DFT results

Within vdW-DF2, Ag replacing Ru (AgRu) in La$_2$RuCo$_3$ (P6$_3$/mmc) (1 of 6 replaced) is found to have an energy of substitution of 0.71 eV.
Within vdW-DF3-opt1, Au substituting for Si in β-ZrSi (Cmcm) (1 in 12) (remark: doubtful: it includes the strain energy of another functional's geometry) is found to have an energy of substitution of 0.92 eV.
Nb substituting for Ta (site 2 of 2) in TaZn3 (P63/mmc) (1 in 12) was studied in hybrid DFT (HSE06), where its energy of substitution equals -0.42 eV.
La replacing Sc (LaSc) in ScCu$_2$O$_4$ (C2/c) (1 of 4 replaced) was studied in vdW-DF2 (remark: doubtful: it includes the strain energy of another functional's geometry), where its energy of substitution equals -0.31 eV.
Within hybrid DFT (HSE06), Ga substituting for Cd (site 2 of 2) in MgCd2Zn3Se6 (Cm) (1 in 6) (remark: doubtful) is found to have an energy of substitution of 1.32 eV.
Within WC, Al replacing Sn (AlSn) in SnWO$_5$ (C2) (1 of 4 replaced) (remark: doubtful: it includes the strain energy of another functional's geometry) is found to have an energy of substitution of -1.91 eV.
Te replacing Se (TeSe) in Sc$_5$Se$_4$S (I4/m) (1 of 12 replaced) was studied in vdW-DF2 (remark: doubtful: it includes the strain energy of another functional's geometry), where its energy of substitution equals 1.25 eV.
Ag replacing Mg (AgMg) in Mg$_2$Cu$_3$P (P6$_3$/mmc) (1 of 12 replaced) was studied in r2SCAN+D3(BJ), where its energy of substitution equals 0.41 eV.
Within DFT-PBEsol, Pt replacing Y (PtY) in rock-salt yttrium(III) nitride (1 of 16 replaced) is found to have an energy of substitution of 6.13 eV.
Hg replacing Zn (HgZn) in CaScZn$_4$ (F$\bar{4}$3m) (1 of 16 replaced) was studied in hybrid DFT (HSE06), where its energy of substitution equals -0.10 eV.
Within DFT-PBEsol, Sb substituting for Bi in KLi6BiO6 (R-3m) (1 in 4) is found to have an energy of substitution of -2.35 eV.
Within hybrid DFT (HSE06), Ru replacing Zr (RuZr) in monoclinic zirconium(IV) oxide (P2$_1$/c) (1 of 8 replaced) is found to have an energy of substitution of 8.74 eV.
Within DFT (r2SCAN), O substituting for N in Ni3ZnN (Pm-3m) (1 in 8) is found to have an energy of substitution of -0.79 eV.
Within WC, W substituting for Ag in B11 TiAg (P4/nmm) (1 in 16) (remark: doubtful: it includes the strain energy of another functional's geometry) is found to have an energy of substitution of 2.13 eV.
I replacing Te (ITe) (site 3 of 7) in HgZn$_7$SeTe$_7$ (Pm) (1 of 14 replaced) was studied in DFT (r2SCAN), where its energy of substitution equals 1.12 eV.
Ga replacing vanadium ($\mathrm{Ga_{V}}$) in kagome-staircase nickel orthovanadate (1 of 4 replaced) was studied in optPBE-vdW (remark: doubtful: it includes the strain energy of another functional's geometry), where its energy of substitution equals 3.99 eV.